Calculated properties

| formula | space group | system | functional | height of F above the film's highest atom [Å] | shortest distance from adsorbed F to Pt [Å] |
|---|---|---|---|---|---|
| Pt | No. 225 | free-standing (111) slab, 0.68 nm thick,, thickness: 3 atomic layers, adsorbate: F (ordered, top side only), coverage: 7.5 atoms/nm² | DFT (PBEsol) | 1.64 | 2.15 |